Simulation summary

Formula & Space group & experiment & Theory & Onset of strong absorption (10 per μm) [eV] & Reflectance at 589 nm [%] & Refractive index at 589 nm & Extinction coefficient at 589 nm & Refractive index at 193 nm & Extinction coefficient at 193 nm \\
\hline
MoYN3 & C2/c & - & MN15-L & 2.777 & 26.21 & 3.098 & 0.000 & 2.223 & 1.607 \\
Cd2GeSe4 & Fmm2 & - & HSEsol & 3.053 & 21.58 & 2.735 & 0.003 & 1.998 & 1.651 \\
ordered OsSi0.25Ge0.75 & R3 & - & HSEsol & 1.462 & 46.94 & 5.110 & 1.090 & 3.287 & 2.353 \\
Sn & P43212 & Sn (I41/amd): refractive index 1.5 (at 589.3 nm, bulk tin) & DFT-r2SCAN & 0.899 & 64.05 & 4.493 & 4.451 & 0.596 & 2.116 \\
ordered Mg0.4Cd0.1Hg0.5S0.2Se0.8 & Pm & - & DFT-PBEsol & 1.877 & 26.24 & 2.987 & 0.548 & 2.137 & 1.628 \\
β-cristobalite silica & I-42d & SiO2 (quartz, P3121): refractive index 1.553 (at 589.3 nm, 293 K) & DFT-r2SCAN & 8.476 & 3.578 & 1.467 & 0.000 & 1.581 & 0.000 \\
CsKS & Pnma & - & DFT-r2SCAN & 3.910 & 11.49 & 2.026 & 0.000 & 1.528 & 1.120 \\
ordered Sn2HgS1.5Te1.5 & Pm & - & mBJ & 1.433 & 47.74 & 3.943 & 2.398 & 1.389 & 1.781 \\